DFT results

## gas-phase dissociative electron attachment e⁻ + Ru(CO)2(CNMe) → Ru(CO)(CNMe)⁻ + CO, CNMe: methyl isocyanide
CCSD(T)//ωB97X-D3(BJ) results
remark: not checked against measurements
minimum energy thermochemically required for the reaction at 0 K: 0.77 eV

## Si(111) with a monolayer of H (one on each outermost Si atom), etch step (*Si)3Si• + CH2F2(g) → (*Si)3SiF + CH2F(g) (the dangling bond taking F from CH2F2), periodic slab with a lateral area of 1.15 nm²
transition-state theory on r²SCAN+rVV10 results
remark: this method missed its lab check on barriers; semilocal DFT tends to lower or remove radicals' barriers
log10 reaction rate (s⁻¹ per free site, from gas, 1 Torr, 25 °C): -10.2
log10 reaction rate (s⁻¹ per free site, from gas, 1 Torr, 250 °C): -4.3
log10 reaction rate (s⁻¹ per free site, from gas, 1 Torr, 600 °C): -1.0
common logarithm of the rate coefficient in s⁻¹ for crossing the barrier from the adsorbed state at 25 °C: -2.7
common logarithm of the rate coefficient in s⁻¹ for crossing the barrier from the adsorbed state at 250 °C: 3.9

## α-Al2O3 [R-3c], C on O's site next to Mg on Al's site, charge +1, C1 symmetry
HSE06 at r²SCAN's lattice results
interatomic distance d_C–O from the defect C, averaged over 2 adjacent O atoms: 1.541 angstrom
smallest bond length r(Mg–O) at the defect centre: 1.873 angstrom

## Si0.5Ge0.5(100) with all dimers as OH–Si–Ge–H, alternating in orientation along the row, surface Ge atom (bonded to H and 2 Ge, and to In of the adsorbate; 1.3 Å below the adsorbate-free surface's top heavy atom) beside reacted InMe3 (split into C2H6In (on Ge and O) and CH3 (on Si)), surface concentration Γ = 0.82 nm⁻²
r²SCAN ΔSCF on r²SCAN+rVV10 geometries results
remark: its lab check passed, but had no case like this; one random arrangement of the alloy; a 3p hole stands in for the 3d one; other products may be lower
BE(Ge 3d5/2) relative to E_vac of the surface prior to adsorption (single-line experimental calibration): 33.33 eV
Ge 3d5/2 relative binding energy (substrate line set to zero): 0.01 eV
Ge 3d5/2 CLS in the initial-state approximation, relative to the substrate peak: -0.10 eV
final-state relaxation term in BE(Ge 3d5/2) − BE(substrate Ge 3d5/2): 0.11 eV

## amorphous phase of InGaZnO4 (3 K/ps quench), Zn atom (bonded to 4 O and 1 H; to 4 O without the defect; 2.16 Å from the defect) at an O vacancy holding one H (charge -1; as H on metal; the missing O was bonded to 2 In, 1 Ga and 1 Zn; nearest metals Zn at 1.7 Å, Ga at 1.7 Å, In at 2.0 Å, In at 2.3 Å and Zn at 3.2 Å)
r2SCAN results
remark: such values missed their lab check; a learned potential made the glass; it may ionize in a larger cell; metals trap two of the electrons, and in HSE06 such forms are almost never as stable as charge +1
C_Q(⁶⁷Zn): -19.1 MHz
electric field gradient asymmetry parameter: 0.33

## a-InGaZnO (In:Ga:Zn = 4:1:1), In atom (bonded to 6 O; 3.93 Å from the defect) at an O vacancy (charge +2; the missing O was bonded to 3 In and 1 Zn; nearest metals In at 2.4 Å, In at 2.4 Å, In at 2.5 Å, Zn at 2.5 Å and Zn at 3.2 Å)
r2SCAN results
remark: not checked against measurements; a learned potential made the glass; without the cell's charged background, about 0.2 eV higher per unit of positive charge; with the core hole its sign may differ
initial-state indium 1s core-electron binding energy minus its mean value in the film without defects: -0.06 eV
initial-state In 1s core-level binding energy shift relative to the same atom in the defect-free structure: 0.09 eV

## acetic acid adsorbed on a free monolayer of h-BN, molecular adsorption, coverage 0.74 nm⁻²
r²SCAN+rVV10 results
total Bader charge summed over the adsorbate atoms, net of nuclear charge: -0.01 e
adsorption-induced vacuum level shift: -0.07 eV

## gas-phase dissociation GaMe2(NHMe)⁻ → GaMe(NHMe)⁻ + CH3
ωB97M-V//ωB97X-D3(BJ) results
remark: not checked against measurements; the ion is at best metastable
reaction energy for dissociation at 0 K: 1.73 eV

## ordered PbZr0.5Ti0.5O3 [R3m], Al substitutional on Zr
r²SCAN with HSE06 band edges results
remark: the host's gap is unsure; the carriers probably lie mostly on the host's atoms; this method missed its lab check
transition level (1-/1+) above E_v: 0.29 eV
transition level (1-/1+) below E_c: 3.58 eV

## bare Ru(0001) surface, reaction HfCp(NMe2)3 → Hf(C5H5)(NMe2)2* + NMe2* (HfCp(NMe2)3 = (cyclopentadienyl)tris(dimethylamido)hafnium) at a full inhibitor layer of acetic acid (bound by AcOH → C2H3O2* + ½ H2; 7.6 per nm²), in-plane cell area 1.57 nm², pressure of the gas 10 Pa
transition-state theory on r²SCAN+rVV10 results
remark: not checked against measurements; a structure isn't fully relaxed; a surface atom is drawn up, over an unknown barrier; from a constrained structure, not a true saddle; with estimated vibrations
base-10 logarithm of the Arrhenius A factor for reaction from the adsorbed precursor state in s⁻¹ at 250 °C: 8.4
log10(k/s⁻¹) from the adsorbed state at 250 °C: -60.1

## zinc-blende GaAs [F-43m], Co substitutional on Ga, using elemental reference phases for the atomic chemical potentials
r²SCAN with HSE06 band edges results
remark: not checked against measurements
ΔH_f (E_F = E_VBM + E_g/2): 1.29 eV
favoured charge state with the Fermi energy at the middle of the band gap: -1 e

## Co(CH3CH(CH2)NC(CH3)NCH(CH3)CH3) adsorbed on Co/Si-terminated CoSi(100)
rev-vdW-DF2 results
longest C-N bond length in the adsorbate: 1.51 angstrom
Co–C bond length in the adsorbate: 2.08 angstrom

## transition state of the gas-phase ligand exchange Ru(Me-amd)2(CO)2 + SiH2Cl2 → Ru(Me-amd)Cl(CO)2 + SiH2ClN(C(CH3)(NCH3))(CH3), singlet path; Me-amd: N,N'-dimethylacetamidinate
ωB97X-D3(BJ) results
abs(ν_imag): 99 cm-1
q_Hirshfeld (first reactant fragment): 0.44 e

## orthorhombic Pca2₁ Hf0.5Zr0.5O2, (111) thin film, in-plane biaxial strain +1%, one Hf16Zr16O64 quasirandom supercell, homogeneous ferroelectric switching along the Pbcm path in which O²⁻ penetrates the cation planes
PBEsol results
remark: not checked against measurements
ferroelectric switching energy barrier: 161.7 meV per formula unit
P_s = ΔP/2 along the c axis: 68.3 μC/cm²

## pair of neutral Na and Kr atoms in vacuum, pair energy minus the sum of the isolated-atom energies, lowest state found
scalar-relativistic CCSD(T) results
remark: not checked against measurements
interatomic potential at 3 Å: 0.143 eV
interatomic potential at 3.25 Å: 0.087 eV
interatomic potential at 3.5 Å: 0.052 eV

## Ti-doped t-Hf0.5Zr0.5O2 (P42/nmc, 6.25% Ti on cation sites), Hf15Zr15Ti2O64 SQS supercell, one configuration, matched to the polar phase's (001) plane at 0% biaxial strain, own lowest-energy orientation
LDA results
remark: not checked against measurements
average ion-clamped dielectric constant ε_∞: 5.44

## a 4-atom Sn cluster on bare θ-TaN(0001), ending in Ta, unreacted with the surface
RPBE results
remark: the same calculation in r2SCAN+rVV10 missed its lab check; a larger cell may hold a lower, longer shape
energy of the heaped or upright form less the flat-lying form: 1.38 eV

## amorphous porous organosilicate (SiCOH) with a 2:3 molar ratio of methyl groups to silicon (Si27C18O45H54 structural model), reaction Si-O + NH3 → Si-NH2 + H-O of one molecule with one Si-O bond, representative scissile bond of 1.62 Å, attacked Si center bearing 3 O and 1 C, departing O 2-fold coordinated by Si with a bond angle of 152°
r²SCAN+rVV10 results
remark: this method missed its lab check on reaction energies; the glass is a bond-switching model
E(product) − E(empty glass) − E(free molecule): 0.52 eV

## H at the coincidence interface of Ru(0001) with N-terminated WC-type TaN(0001), one solute atom per 1.01 nm², matched at 16:13 surface cells, rotated by 13.9°, TaN strained by 2.2% and 2.2%
r2SCAN results
remark: this method missed its lab check; an idealized interface, with no sites tried inside the TaN; the fracture surfaces are metastable
Δ(2γ_int) per solute atom in the Rice-Wang model, solute on the TaN fracture surface (negative = embrittling): -1.58 eV
W_sep(segregated) − W_sep(clean) per unit area, solute on the TaN fracture surface: -0.25 J/m^2

## initially clean Ge(100)-p(2×2) with buckled dimers after adsorption of 6.3 HBr molecules per nm², lateral cell area of 1.28 nm²
r²SCAN+rVV10 results
remark: a rebuilt layer, which a real surface needn't reach; from a provisional projection
mean ICOHP per H-Ge bond, added H with 1 Ge neighbors: -6.12 eV
mean ICOBI per H–Ge bond, added H with 1 Ge neighbours: 0.91

## gaseous WBr, name: tungsten monobromide
B2GP-PLYP-D3(BJ)//ωB97X-D3(BJ) results
remark: not checked against measurements; includes a large, rough spin-orbit shift; a ground state's spin is unsure
adiabatic electron affinity: 1.59 eV
vertical detachment energy of the anion: 1.66 eV

## pristine Cu(111), C atom (bonded to 3 H and C) of intact adsorbed EtSH, surface concentration Γ = 1.14 nm⁻²
PBEsol ΔSCF on r²SCAN+rVV10 geometries results
remark: not checked against measurements; the hole is probably overscreened in this small cell
core-level C 1s binding-energy shift (relative to C bonded to 3 H and C in gaseous EtSH, after adding the adsorbate-free surface's work function): -0.97 eV

## the gas-phase dissociation HOCO → CO2 + H, parent molecule: hydroxyformyl radical
r²SCAN-D4//ωB97X-D3(BJ) results
remark: not checked against measurements
BDE(0 K): 0.00 eV

## amorphous Al2O3 film on a monolayer of MoS2, O atom (bonded to 1 H at 0.96 Å and 2 Al at 1.80 to 1.86 Å; 1.7 Å into the amorphous Al2O3 from the interface) in a stack
HSE06 on HSE06+D3(BJ) geometries results
remark: one small model of the interface
O IAO charge (ground state): -0.79 e